Simulation summary

| Compound | Space group | Case | Theory | Remark | Magnetic moment [μB/atom] |
|---|---|---|---|---|---|
| VCrCl4I2 | C2/m, monoclinic | - | DFT-HSE06 | not the ground state | 0.62 |
| CmO | Fm-3m, cubic | - | TM | not the ground state | 3.31 |
| Na2Fe2OSe2(100) | I4/mmm, tetragonal | 4.0-Å-thick slab | DFT-r2SCAN | - | 1.14 |
| Ba4MnCuSi6 | Fmm2 | - | MS1 | not the ground state | 0.35 |
| Rb2ReBr6(111) | Fm-3m, cubic | 12.1-Å-thick slab | HISS | not the ground state | 0.33 |
| Co2GaGe(110) | Fm-3m, cubic | 6.1-Å-thick slab | HSE12s | - | 0.93 |
| Co3Ag(11-20) | P-6m2, hexagonal | 6.4-Å-thick slab | DFT-r2SCAN | - | 1.44 |
| CoPt3Ni2(010) | Cmmm, orthorhombic | 17.0-Å-thick slab | GAM | - | 0.82 |
| NbVSe4 | C2/m, monoclinic | - | rVV10 | - | 0.30 |
| Ba2SrFeSn2O9 | P3m1, trigonal | - | DFT-PBEsol | - | 0.27 |
| MnSn4Se5 | I4 | - | DFT-HSE06 | - | 0.50 |
| K2MnH6(110) | Fm-3m, cubic | 5.7-Å-thick slab | MS0 | - | 0.33 |
| FeCoPtNi | I-4m2 | (100) surface, 7.3 Å film | MS-B86bl | - | 1.54 |
| VGeO4 | I41md | (110) surface, 6.6 Å film | LDA+U | - | 0.17 |
| Fe4Co3NiPt4 | Imm2 | - | GAM | - | 1.66 |
| La3PdZn | - | (110) slab, thickness ≈ 10 Å, indices referred to the ordered cell, Nd substituted for the outermost La | DFT-PBEsol | - | 0.43 |
| BaSr2Fe3O9 | P-3m1 | - | DFT-PBEsol | - | 0.69 |
| Ca2RuRhO6(110) | C2/m, monoclinic | 8.9-Å-thick slab | DFT-r2SCAN | - | 0.11 |
| EuFe2Si2(101) | I4/mmm, tetragonal | 3.6-Å-thick slab | DFT-PBEsol | - | 2.00 |
| MnAu2Ga | Fm-3m, cubic | - | optPBE-vdW | - | 0.97 |
| Ti2MnSeS5 | Cm, monoclinic | - | DFT-r2SCAN | - | 0.33 |
| MoCoNi | P3m1 | - | DFT-PBEsol | - | 0.28 |
| CoNiSi(110) | Pnma, orthorhombic | 7.3-Å-thick slab | DFT-HSE06 | - | 0.59 |
| Co2NiB(110) | I-4, tetragonal | 11.8-Å-thick slab | HISS | doubtful: the cells may differ in a second way, such as a distortion that only some of them made, so their differences needn't come from the stated change | 1.02 |
| CrMnSe4 | P2/m, monoclinic | two-dimensional crystal, thickness of 2 layers | rVV10 | - | 0.86 |
| VRuTe3 | R-3, rhombohedral | - | DFT-HSE06 | - | 0.42 |
| Ba2VO4 | I4/mmm | (001) surface, 13.3 Å film | DFT-PBEsol | - | 0.10 |
| K2NiO2(110) | I4/mmm, tetragonal | 8.3-Å-thick slab | r2SCAN+rVV10 | - | 0.40 |
| MoMnGaC | P-3m1 | - | DFT-HSE06 | - | 0.72 |
| TaCo5Al4(101) | P4/mmm, tetragonal | 8.2-Å-thick slab | DFT-PBEsol | - | 0.16 |
| TaNb2Mn3 | P4/mmm | (110) surface, 4.3 Å film | DFT-HSE06 | - | 0.89 |
| PtV2Te6 | C2/m | - | HISS | - | 0.40 |